Q: What does PBEsol give for Sc2ZnSnO6 (R3) (+2% uniaxial strain along [0001], other dimensions held)?
A: The lowest optical-branch frequency at the BZ center (negative for an imaginary mode) is 91.44 1/cm, the average high-frequency dielectric constant is 4.767, the orientationally averaged refractive index in the long-wavelength limit is 2.183 and the optical birefringence (extraordinary minus ordinary) is -0.040.

Q: What does r2SCAN give for triclinic Sr2Si3GeO10 (P-1)?
A: The m_e* is 0.50 m_e.

Q: What does PBEsol give for orthorhombic SrCaMgP2 (Cmc2_1)?
A: The transverse acoustic velocity v_T in polycrystalline form is 3.300 km s⁻¹ and the Debye temperature from elastic constants is 376.2 K.

Q: What does PBEsol give for PbRhF6 (R-3)?
A: The stiffness matrix element C13 is 12.17 GPa, the stiffness matrix element C33 is 36.18 GPa, the stiffness matrix element C44 is 20.87 GPa, the largest atomic spin magnetic moment is 0.557 μB, the ν_VRH is 0.203 and the longitudinal sound speed in the polycrystalline material is 2.164 km s⁻¹.